Calculated properties

harmonic transition-state theory on optB88-vdW//rev-vdW-DF2 predicts that the dissociation of adsorbed NH3 into adsorbed NH2 and H on NH-precovered Ir(111) (7.8 NH per nm²) (1.03 nm² cell) (remark: the same calculation in rev-vdW-DF2 missed its lab check on clean surfaces' barriers) has a log10 of the forward rate constant in s⁻¹ (200 °C) of 0.9, a log10 of the forward rate constant in s⁻¹ (300 °C) of 2.9, a log10 of the forward rate constant in s⁻¹ (400 °C) of 4.4, a log10 of the backward rate constant in s⁻¹ (300 °C, per site at unit coverages) of 4.8 and a log10 of the reaction probability per collision from the gas (300 °C, if the layer doesn't block it) of -8.1.